{"compound": "ordered Nb4Mo0.5W0.5", "space_group": "P-1", "method": "AM05", "remark": "doubtful: it includes the strain energy of another functional's geometry", "energy of mixing from Nb4Mo and Nb4W in the I4/m structure [meV/atom]": 0.622}